Calculated properties

RPBE-D3//r²SCAN+rVV10 predicts that Cl2 adsorbed at the bare (0001) face of α-Al2O3 (coverage 0.73 per nm², reacted: split into Cl (on O) and Cl (on Al), 1 Cl-Cl bond opened) (remark: not checked against measurements; other products may be lower) has a reactive chemisorption energy, gas-phase reference (negative = exothermic) of -0.81 eV.

B2GP-PLYP-D3(BJ)//ωB97X-D3(BJ) gives the dissociation of gaseous OsO into Os and O atoms (remark: not checked against measurements; a ground state's spin is unsure; lacks the spin-orbit correction) a 0 K bond dissociation energy of 5.13 eV.

r²SCAN+rVV10//rev-vdW-DF2 gives the elementary step SiCl2CH2CHCH2* → SiClCH2CHCH2* + Cl* at the Co/Si-terminated (100) surface of CoSi (remark: the same calculation in rev-vdW-DF2 missed its lab check; the slab's lower magnetic state isn't used) an E_a from the adsorbed reactant of 0.22 eV.

scalar-relativistic LDA gives a neutral Fe atom interacting with a neutral Nb atom in vacuum (vs. E_cm, classical scattering on the repulsive part of V(r), lowest state found) (remark: not checked against measurements) a σ_m at 100 eV of 3.44 Å², a σ_m at 300 eV of 2.29 Å², a σ_m at 1000 eV of 1.34 Å² and a σ_m at 3000 eV of 0.704 Å².

scalar-relativistic PBE0 gives an isolated pair of neutral O and Ir atoms (lowest electronic state found, relative to the separate atoms) (remark: not checked against measurements) an interaction energy at a separation of 0.5 Å of 914.2 eV, an interaction energy at a separation of 0.6 Å of 494.8 eV and an interaction energy at a separation of 0.7 Å of 270.4 eV.

HSE06 gives nitrogen vacancy near the Si3N4/Si(001) interface (2.4 Å deep in the a-Si3N4 layer measured from interface 1, bonded to 3 Si) (remark: one site in one model; a metastable level; this method missed its lab check) a Fermi energy relative to the Si VBM at which charge states 0 and -1 are equally stable of 0.22 eV, an E_c − E(0/-1), Si of 0.91 eV, a (0/-1) charge transition level above the VBM of amorphous Si3N4 of 1.67 eV and an E_c − E(0/-1), amorphous Si3N4 of 2.77 eV.

PBEsol on rescaled r²SCAN geometries predicts that an unsupported 0.64-nm-thick nanosheet with (0001) faces, made of hexagonal ruthenium metal (Ru) [P6_3/mmc] (slab of 3 atomic layers, ordered O adlayer (7.9 atoms/nm²) on the top surface, 300 K, transport along [11-20]) (remark: not checked against measurements) has a conductance per unit width in the ballistic limit (Fermi energy shifted by -0.2 eV) of 9.64 G₀/nm, a conductance per unit width in the ballistic limit (Fermi energy shifted by -0.1 eV) of 10.1 G₀/nm, a conductance per unit width in the ballistic limit (Fermi energy shifted by +0.1 eV) of 10.7 G₀/nm and a conductance per unit width in the ballistic limit (Fermi energy shifted by +0.2 eV) of 9.47 G₀/nm.

r²SCAN+rVV10 gives Zr(NEtMe)4 adsorbed on bare CoSi2(111), ending in a Si-Co-Si trilayer (coverage 0.91 per nm², intact) (remark: not checked against measurements) an E_slab+ads − E_slab − E_ads,free of -3.97 eV.

PBEsol on HSE06 geometries gives Cu at a substitutional site in diamond cubic silicon (charge +1, spin 1, about C3v symmetry, nucleus: Si with 4 Si at 2.36 Å, 7.7 Å from the atom with the most spin, mean of 6 alike) (remark: the ground state is unsure) a net spin within the atom's Voronoi cell of 0.014 electrons.

B3LYP-D4/C-PCM predicts that TS2 for cleavage of the Ge–O bond of the GeO2 model cluster Ge(OH)3-OGe(OH)3 by HCl in water (3 further explicit waters, etchant at 1 mol/L, its parts already together, associative path; at this point: H transfer) has a Ge–O(leaving group) distance of 1.920 angstrom and an imaginary-mode frequency ν_i (magnitude) of 517 cm^-1.

r²SCAN-D4//ωB97X-D3(BJ) gives the gas-phase dissociative electron attachment e⁻ + Mo(NCMe) → Mo⁻ + MeCN (NCMe: acetonitrile) (remark: not checked against measurements) a thermochemical onset at 0 K of 0.46 eV.

transition-state theory on HSE06-D3(BJ)//r²SCAN+rVV10 gives the reaction WF6 → WF5* + F* at a full inhibitor layer of acetylacetone (enol) (bound by Hacac + NH2* → C5H7O2* + NH3; 3.4 per nm²), less one molecule per cell, on amorphous Si3N4 with 4.3 NH2 and 4.3 NH per nm² (1.16 nm² cell, gas at 10 Pa) (remark: not checked against measurements; a product has no bond to the surface, and might desorb; a surface atom is drawn up, over an unknown barrier; an unconfirmed saddle; its edge-sharing tetrahedra may be unusually reactive; one patch of a glass that a learned potential made; the slab has a lower form; with estimated vibrations) a lg(r_net / s⁻¹) per site, competing pathways excluded, T = 250 °C of -12.5, a lg(r_net / s⁻¹) per site, competing pathways excluded, T = 400 °C of -9.5 and a lg(r_net / s⁻¹) per site, competing pathways excluded, T = 550 °C of -7.6.

r²SCAN ΔSCF gives a Zn atom (neighbours O at 1.98, 2.03 and 2.09 Å; H at 1.71 Å; nearest metal Zn at 3.02 Å; 1.71 Å from the defect) at an O vacancy holding one H (charge -1; as H on metal; the missing O was bonded to 1 In, 1 Ga and 1 Zn; nearest metals Zn at 1.8 Å, In at 2.4 Å, Ga at 2.8 Å, In at 2.9 Å and Zn at 3.0 Å) in low-density non-crystalline InGaZnO4 (mass density 5.53 g/cm³) (remark: not checked against measurements; a learned potential made the glass; metals trap two of the electrons, and in HSE06 such forms are almost never as stable as charge +1; includes a lasting rearrangement of the glass; without the cell's charged background, about 0.2 eV higher per unit of positive charge) a Zn 2p binding energy relative to the average for zinc in the defect-free film of 0.38 eV.

rev-vdW-DF2 predicts that scission of surface-bound WO(C2H4)Cl3 into surface-bound WOCl3 and C2H4 on W(110) (remark: this method puts whole depositions too far uphill; a bond is so stretched that an adsorbate may be little more than its pieces) has an energy change of the surface reaction, each species adsorbed on its own of -0.96 eV.

r²SCAN+rVV10 on r²SCAN geometries gives Al interstitial in a-Al3O3N (E_F at midgap) (remark: not checked against measurements; a learned potential made the glass) a lowest-energy charge state of 3 e.

binary-encounter-Bethe (BEB) theory on Hartree-Fock orbitals with an ωB97M-V threshold predicts that gaseous SiCl3(StBu) (name: (tert-butanethiolato)trichlorosilane) (remark: not checked against measurements) has a ⟨σ_ion v⟩ for Maxwellian electrons at kT_e = 2 eV of 4.3e-16 m³/s, a ⟨σ_ion v⟩ for Maxwellian electrons at kT_e = 3 eV of 3.9e-15 m³/s, a ⟨σ_ion v⟩ for Maxwellian electrons at kT_e = 5 eV of 2.9e-14 m³/s and a ⟨σ_ion v⟩ for Maxwellian electrons at kT_e = 10 eV of 1.6e-13 m³/s.